Within PBEsol, orthorhombic BaCl2 (Pnma) (remark: doubtful) is found to have a hole mass (harmonic mean over directions) of 1.101 m_e.
Within PBEsol, BaAl2HfO6 (No. 123) (remark: doubtful) is found to have a hole mass (harmonic mean over directions) of 2.173 m_e.
Within PBEsol, NaLiO (No. 194) is found to have a hole mass (harmonic mean over directions) of 1.448 m_e.
Within LDA, BaPbZr2O6 (No. 25) (-2.4% [100] uniaxial strain) (remark: doubtful) is found to have a hole mass (harmonic mean over directions) of 1.401 m_e.
Zr3SiO8 (P2/m) (at 10 GPa) was studied in r2SCAN, where its hole mass (harmonic mean over directions) equals 2.174 m_e.
Within LDA, Mg2SnGeO6 (No. 146) is found to have a hole mass (harmonic mean over directions) of 1.820 m_e.
Within r2SCAN, Li2CaTa2O7 (No. 139) is found to have a hole mass (harmonic mean over directions) of 1.609 m_e.
Within mBJ, β-stannous sulfide (+1.2% [001] uniaxial strain) (remark: doubtful) is found to have a hole mass (harmonic mean over directions) of 0.153 m_e. Experiment gives unstrained SnS (orthorhombic, Pnma) a hole mass of 0.95 m_e (density-of-states).
LiF (lithium fluoride) (No. 225) (under an applied pressure of 20 GPa) was studied in LDA (remark: doubtful), where its hole mass (harmonic mean over directions) equals 2.132 m_e.
Within PBEsol, InScO3 (R3m) is found to have a hole mass (harmonic mean over directions) of 0.689 m_e, a shear modulus (Hill average) of 57.76 GPa, a Young's modulus (Hill average) of 155.2 GPa, an elastic constant C11 of 265.7 GPa and an elastic constant C12 of 177.8 GPa.
Within PBEsol, MgZnO2 (No. 166) is found to have a hole mass (harmonic mean over directions) of 1.169 m_e.
Within PBEsol, AlYO3 (P3m1) is found to have a hole mass (harmonic mean over directions) of 1.284 m_e, a shear modulus (Hill average) of 34.16 GPa, a Young's modulus (Hill average) of 92.15 GPa, an elastic constant C11 of 267.2 GPa and an elastic constant C12 of 134.1 GPa.
Sc3In2AlN6 (No. 12) (+1.5% (001) biaxial strain) was studied in PBE, where its hole mass (harmonic mean over directions) equals 0.622 m_e, its energy relative to the unstrained cell equals 6.140 meV/atom and its mean in-plane stress, positive in tension equals 5.791 GPa.
ilmenite-type lithium metatantalate was studied in PBE, where its hole mass (harmonic mean over directions) equals 1.743 m_e.
Cd2V2O7 (cadmium pyrovanadate) (No. 227) was studied in TPSS (remark: doubtful), where its hole mass (harmonic mean over directions) equals 0.893 m_e.
Within r²SCAN+rVV10, SbFeO3 (R3m) (+1.5% uniaxial strain along [0001], other dimensions held) is found to have a hole mass (harmonic mean over directions) of 1.409 m_e and a largest spin moment on one atom of 3.980 μB.
rutile zinc(II) fluoride (biaxially strained by +2.4% in the (001) plane, cell otherwise fixed) was studied in PBE (remark: doubtful), where its hole mass (harmonic mean over directions) equals 1.742 m_e.
SnCdO2 (No. 99) (under an applied pressure of 3 GPa) was studied in PBE (remark: doubtful), where its hole mass (harmonic mean over directions) equals 0.514 m_e.
Within r2SCAN, Li3AlGa2S3Se3 (Cm) (remark: doubtful) is found to have a hole mass (harmonic mean over directions) of 0.429 m_e.
clinopyroxene magnesium metagermanate (No. 15) (under an applied pressure of 3 GPa) was studied in TPSS, where its hole mass (harmonic mean over directions) equals 2.056 m_e.
Ge2SSe (P21/c) was studied in rev-vdW-DF2, where its hole mass (harmonic mean over directions) equals 0.565 m_e and its energy relative to the Pmn21 order equals -1.114 meV/atom.
Within PBE, MgZn4O5 (No. 160) (+1.5% (0001) biaxial strain) is found to have a hole mass (harmonic mean over directions) of 0.540 m_e, an energy relative to the unstrained cell of 3.907 meV/atom and a mean in-plane stress, positive in tension of 3.471 GPa.
Within vdW-DF-cx, Pb2TiHfO6 (No. 123) (remark: doubtful) is found to have a hole mass (harmonic mean over directions) of 1.681 m_e.
Mg5Zn2O7 (No. 139) was studied in PBE, where its hole mass (harmonic mean over directions) equals 0.869 m_e, its shear modulus (Hill average) equals 100.2 GPa, its Young's modulus (Hill average) equals 247.8 GPa, its elastic constant C11 equals 304.3 GPa and its elastic constant C12 equals 56.83 GPa.
Within PW91, SnGe3Se2S2 (No. 6) (-1.5% (001) biaxial strain) is found to have a hole mass (harmonic mean over directions) of 0.348 m_e.
Within r2SCAN, α-magnesium dihydride (No. 136) (under an applied pressure of 4 GPa) is found to have a hole mass (harmonic mean over directions) of 1.026 m_e.
Within PBE, 6H-SiC (P63mc) (+0.8% biaxial strain in the (0001) plane) is found to have a hole mass (harmonic mean over directions) of 0.607 m_e, an energy relative to the unstrained cell of 1.930 meV/atom and a mean in-plane stress, positive in tension of 4.472 GPa. In the lab, unstrained SiC (6H, P63mc) shows a hole mass of 1 m_e.
Mg2CdZnS4 (No. 6) was studied in PBE+D3+SOC, where its hole mass (harmonic mean over directions) equals 0.578 m_e.
Within MS2, SiGeO4 (F-43m) (remark: doubtful) is found to have a hole mass (harmonic mean over directions) of 1.764 m_e.
PbTi2SnO6 (No. 123) was studied in LDA, where its hole mass (harmonic mean over directions) equals 0.383 m_e.
Rh2O3 (dirhodium trioxide) (No. 167) (+1.5% (10-10) biaxial strain) was studied in PBE, where its hole mass (harmonic mean over directions) equals 2.427 m_e, its energy relative to the unstrained cell equals 4.453 meV/atom and its mean in-plane stress, positive in tension equals 4.487 GPa.
Within PBEsol, Ca2ZnMoO6 (No. 87) (cell parameters taken from Sr2ZnMoO6) (remark: doubtful) is found to have a hole mass (harmonic mean over directions) of 7.172 m_e.